First-principles data

[DFT (LDA)] CdHgS2 (space group C2) (remark: doubtful: it includes the strain energy of another functional's geometry): ΔH_mix relative to HgS (P3221) and CdS (P3221) = 9.183 meV per atom